DFT results

## Cu4GaGe (Imma), platinum-for-copper substitution (next to 7 Cu, 4 Ga and 1 Ge), 3.12% Pt-doped
DFT (PBEsol) results
density of states within about 0.4 eV of the Fermi energy: 0.252 states/eV per atom

## Ti3AuN (Cmcm), carbon-for-nitrogen substitution, 1 out of 6
DFT (PBEsol) results
density of states within about 0.4 eV of the Fermi energy: 0.759 states/eV per atom

## Ni5Cu3In4 (P3m1), Pt substituting for Cu (next to 5 In and 9 Ni), 1 in 9
GAM results
density of states within about 0.4 eV of the Fermi energy: 0.575 states/eV per atom

## VMo2CrN4 (P3m1)
r2SCAN meta-GGA results
density of states within about 0.4 eV of the Fermi energy: 0.394 states/eV per atom

## BaCa2Mg2In2 (R-3m)
MS0 results
density of states within about 0.4 eV of the Fermi energy: 0.592 states/eV per atom

## cubic BaMoO3
AM05 results
density of states within about 0.4 eV of the Fermi energy: 0.403 states/eV per atom

## Ti2FeIr (Fm-3m), neutral iridium vacancy, 32 atoms per supercell
DFT (PBEsol) results
density of states within about 0.4 eV of the Fermi energy: 0.736 states/eV per atom
electron spin polarization in an energy window around EF: 32.57 %
net spin magnetic moment per cell: 3.188 Bohr magnetons
largest local magnetic moment (spin contribution): 1.146 Bohr magnetons

## NbIr3 (Pm-3m), Ag substituting for Nb, 12.5% Ag
BEEF-vdW results
density of states within about 0.4 eV of the Fermi energy: 0.627 states/eV per atom